With HSE06 hybrid DFT, we obtain for a V_Sn^{0} center (next to 5 Ni and 1 Sn) in Ni7Sn8 (P2/m) (periodic cell with 30 atoms) a D(E) averaged from about 0.4 eV below to about 0.4 eV above E_F of 0.346 states/eV per atom.
Calculations on Sc5InSb2Te4 (P1) with SevenNet-l3i5 (machine-learned potential) yield a volume per atom of 26.9 Å³/atom.